ωB97M-V//ωB97X-D3(BJ) run on the gas-phase dissociative electron attachment e⁻ + Ir(MeCp)(C4H6) → Ir(C4H6) + MeCp⁻, ligand: butadiene (remark: not checked against measurements) finished: thermochemical reaction threshold ΔE(0 K) = 3.94 eV
B2GP-PLYP-D3(BJ)//ωB97X-D3(BJ) run on the gas-phase dissociative electron attachment e⁻ + HiPr-fmd → CH3CHNCHNHCH(CH3)2⁻ + CH3, parent molecule: N,N'-diisopropylformamidine (remark: not checked against measurements) finished: thermochemical reaction threshold ΔE(0 K) = 3.24 eV
CCSD(T)//ωB97X-D3(BJ) run on gas-phase dissociative ionization e⁻ + nBuOH → CH3CH2CH2CH2O⁺ (rearranged) + H + 2 e⁻, parent molecule: 1-butanol finished: thermochemical reaction threshold ΔE(0 K) = 10.50 eV
B2GP-PLYP-D3(BJ)//ωB97X-D3(BJ) run on reaction AsOI(g) + e⁻ → AsI(g) + O⁻(g) (remark: not checked against measurements) finished: thermochemical reaction threshold ΔE(0 K) = 3.64 eV